First-principles data

PBE run on InCd (space group Cmmm) finished: density of states at the Fermi energy = 0.433 states/eV per atom
PBEsol run on Mo2Ti2CN3 (space group R3m) finished: formation energy from the elements = -1.01 eV/atom
PBE run on HfTi3Si4 (space group Pmmm), +1% biaxial strain in the (001) plane finished: volume per atom = 15.5 Å³ per atom
PBE run on ZrTiO4 (space group Cmmm), -1.5% uniaxial strain along [001] finished: unit cell dimension a = 6.750 Å, lattice parameter b = 6.805 Å, unit cell dimension c = 3.086 Å, theoretical density = 4.758 g/cm^3, mean NN distance = 2.004 Å, shortest Ti–neighbor distance in the first coordination shell = 1.985 Å; vs expt.: unstrained ZrTiO4 (orthorhombic, Pbcn): density 5.15 g/cm³ (theoretical density from unit cell)
r2SCAN run on Ti3ZrSi3Ge (space group Pm), biaxial ε_∥ = +1.5%, (010) plane finished: mean density of states in a window of roughly ±0.2 eV centred on E_F = 0.291 states/eV per atom
GLLB-SC run on GeSe, two-dimensional structure, +3% uniaxial strain along the shortest lattice vector (remark: doubtful: the k-points may have missed a band edge, or a crossing of bands) finished: theoretical direct gap E_g,dir = 1.614 eV
rev-vdW-DF2 run on Ge3N4 (space group I-43d) finished: average electron effective mass = 0.20 mₑ
PBEsol run on VNiNaO4 (space group Cmcm) finished: volume per atom = 11.3 Å³ per atom